Simulation summary

According to r²SCAN+rVV10, the ditantalum nitride (0001)/TiW(111) [bcc (111)] interface has an ideal work of separation of 5.05 J/m², a shortest nearest-neighbor distance across the interface of 2.52 angstrom and a work function of the film minus that of the substrate of 0.57 eV.
According to dielectric-dependent PBE0, the interface between a-Be0.9P0.1O1.15 and 4H-SiC (remark: a learned potential made the glass) has a calculated gate dielectric bandgap of 8.641 eV.
At the r²SCAN+rVV10 with HSE06 band edges level, Pbcn W2C(101) on F-43m AlSb(110) (remark: this method failed a lab check: a barrier's change between two metals on one substrate) shows an electron injection barrier of 0.72 eV and a hole injection barrier of 0.84 eV.
According to r²SCAN+rVV10, silver(111) bonded to α-silicon nitride-type silicon nitride (0001) has an interfacial separation of 1.89 angstrom.
At the r²SCAN+rVV10 with HSE06 band edges level, silica(110) [I-42d]/indium nitride (10-10) shows a valence band offset (film relative to the substrate) of -3.42 eV and a conduction band offset (film relative to the substrate) of 3.73 eV.
At the r2SCAN level, a LaIr2 contact on InGaP2(110) shows a γ_int of -0.02 J/m².
According to r2SCAN, a Re3B contact on gallium nitride (000-1) has a γ_int of 2.79 J/m².
At the r2SCAN level, crystalline Ta3NbC4 on amorphous ZrO2 (remark: a learned potential made the glass; this method failed its lab check) shows a WF_eff of 3.975 eV.